First-principles data

1. BN, ultrathin sheet, +0.75% equibiaxial in-plane strain: HSE06@PBE ionization potential 6.65 eV
2. Sc2BiSbSe4Te2, ultrathin sheet, -1% equibiaxial in-plane strain: WC (remark: doubtful) ionization potential 4.32 eV
3. Bi2Sb4Te9, ultrathin sheet, -2% equibiaxial in-plane strain: DFT-PBE ionization potential 4.98 eV
4. VSSe, ultrathin sheet, -0.5% equibiaxial in-plane strain: DFT-PBE (remark: doubtful) ionization potential 5.85 eV
5. MoSeTe, ultrathin sheet, +2% equibiaxial in-plane strain: DFT-PBEsol (remark: doubtful) ionization potential 5.60 eV
6. As4Se4BrClI2, ultrathin sheet, ε = +2.25% along the shortest lattice translation, zero transverse strain: DFT-PBE ionization potential 5.37 eV
7. WS2, ultrathin sheet, -0.8% equibiaxial in-plane strain: HSE06@PBE ionization potential 5.88 eV
8. SnPbSSe, ultrathin sheet, -0.75% equibiaxial in-plane strain: HSE06@PBE (remark: doubtful) ionization potential 4.77 eV
9. GeBiSbTe4, ultrathin sheet, uniaxial strain of +3% parallel to the shortest primitive vector: DFT-r2SCAN (remark: doubtful) ionization potential 4.75 eV
10. HfSSe, ultrathin sheet, uniaxial strain of +0.8% parallel to the shortest primitive vector: HSE06@PBE ionization potential 6.12 eV
11. Hf2ZrTi2S10, ultrathin sheet, in-plane uniaxial ε = +1%, ⊥ shortest lattice translation: r2SCAN+rVV10 ionization potential 6.40 eV
12. BiSb3S6, sheet: DFT-PBEsol (remark: doubtful: the cells may differ in a second way, such as a distortion that only some of them made, so their differences needn't come from the stated change) ionization potential 5.46 eV